{"compound": "CdZn₅O₆", "space_group": "R3, no. 146", "method": "PBEsol+D3(BJ)", "theoretical widest gap in the density of states around E_F [eV]": 0.593, "theoretical ε(lowest unoccupied) − ε(highest occupied) [eV]": 0.593}
{"compound": "Sn₂Si₃GeN₈", "space_group": "Pm, no. 6", "system": "neutral tin self-interstitial, supercell of 28 atoms", "method": "PBEsol+D3(BJ)", "theoretical widest gap in the density of states around E_F [eV]": 0.889, "theoretical ε(lowest unoccupied) − ε(highest occupied) [eV]": 0.889}
{"compound": "In₃GaTeSe₃", "space_group": "P3m1, no. 156", "system": "iodine-on-tellurium substitution, 1/4 substitution", "method": "PBE+D3(BJ)", "theoretical widest gap in the density of states around E_F [eV]": 0.361, "theoretical ε(lowest unoccupied) − ε(highest occupied) [eV]": 0.000}
{"compound": "elemental silicon", "space_group": "Cmcm, no. 63", "system": "neutral hydrogen in an interstitial position, 32-atom supercell at +1% (112̄0) epitaxial strain", "method": "PW91", "theoretical widest gap in the density of states around E_F [eV]": 0.290, "theoretical ε(lowest unoccupied) − ε(highest occupied) [eV]": 0.000, "measured": "undoped Si (cubic, Fd-3m): band gap = 1.11 eV"}
{"compound": "CuAgAl₂Se₄", "space_group": "I4̄, no. 82", "system": "neutral missing copper atom, supercell of 32 atoms", "method": "GGA-PBEsol", "remark": "doubtful: the moment doesn't fit the electron count, so bands are partly filled on this k-mesh", "theoretical widest gap in the density of states around E_F [eV]": 1.222, "theoretical ε(lowest unoccupied) − ε(highest occupied) [eV]": 0.000}
{"compound": "RbSn₂AsBr₂", "space_group": "P6̄m2, no. 187", "method": "r2SCAN meta-GGA", "remark": "doubtful: the k-points may have missed a band edge, or a crossing of bands", "theoretical widest gap in the density of states around E_F [eV]": 0.210}
{"compound": "Mg₂Cd₂Se₃Te", "space_group": "P3m1, no. 156", "system": "neutral missing cadmium atom (next to 4 Se), supercell of 32 atoms", "method": "GGA-PBE", "theoretical widest gap in the density of states around E_F [eV]": 1.166, "theoretical ε(lowest unoccupied) − ε(highest occupied) [eV]": 0.000}
{"compound": "CuAu-ordered GaAlAs₂", "space_group": "P4̄m2, no. 115", "system": "neutral antisite aluminum on the gallium sublattice, supercell of 32 atoms", "method": "DFT-LDA", "theoretical widest gap in the density of states around E_F [eV]": 0.844, "theoretical ε(lowest unoccupied) − ε(highest occupied) [eV]": 0.844}